According to DFT-r2SCAN, AsO4Ta (Pnna, No. 52) has a mean atomic volume of 13 Å3/atom.